Calculated properties

Crystal; Symmetry; System; Method; Remark; Result
HfSiV₂; Fm3̄m, cubic; uniaxial strain ∥ [001]: +1%; DFT (LDA); doubtful; "average DOS within approximately ±0.2 eV of the Fermi level 0.981 states/eV per atom; average vF 1.864 10⁵ m/s"
Hf3ZrTiN5; Imm2; +6.75% shear strain between [010] and [100]; DFT (LDA); -; average DOS within approximately ±0.2 eV of the Fermi level 0.342 states/eV per atom